Computed values

RPBE predicts that Ti_Al at the Σ5 (210)[001] STGB in L1₂ Al3Sc (A = 1.12 nm² per solute) (remark: not checked against measurements) has a ΔE_seg for the lowest-energy segregation site, bulk Al3Sc substitutional reference (negative = attractive) of -0.47 eV.

RPBE predicts that Si-for-Al substitution at the CSL interface of Al3Sc(111) and Ti-terminated TiN(111) (1 solute per 0.87 nm², 1:4 surface unit cell match, twist angle 0°, TiN strain -3.4% and -3.4%) (remark: not checked against measurements; an idealized interface, with no sites tried inside the TiN) has a ΔE_seg for the lowest-energy segregation site, bulk Al3Sc substitutional reference (negative = attractive) of -0.34 eV.